Simulation summary

DFT-PBEsol gives N at the Σ13 (31-40)[0001] symmetric tilt grain boundary in hcp Ru (one solute atom per 0.83 nm²) (remark: the same calculation in r2SCAN missed its lab check) an energy change on moving the solute from an interstitial site in bulk Ru to the most stable segregation site of -1.57 eV.
DFT-PBEsol predicts that interfacial N in the Ru(0001)/Ti-TiN(111) coincidence interface (Ti-terminated TiN) (one solute atom per 1.01 nm², with TiN strained 0.3% and 0.3% to fit a 16:13 surface-cell match at 13.9° rotation) (remark: not checked against measurements; an idealized interface, with no sites tried inside the TiN) has an energy change on moving the solute from an interstitial site in bulk Ru to the most stable segregation site of -2.98 eV.